First-principles data

GaAuHf in No. 187 (+1.5% biaxial strain in the (0001) plane) was studied in DFT (PBE), where its lattice constant a equals 4.548 Å, its lattice constant c equals 6.226 Å, its density equals 13.26 g/cm³, its mean distance to the nearest neighbour equals 2.760 Å, its shortest distance from Ga to its first shell of neighbours equals 2.628 Å and its longest distance from Ga to its first shell of neighbours equals 2.628 Å.
NiFeSc2O6 in No. 14 was studied in PBE+U, where its lattice constant a equals 5.009 Å, its lattice constant b equals 5.324 Å, its lattice constant c equals 9.084 Å and its β of the conventional cell equals 120.8 °.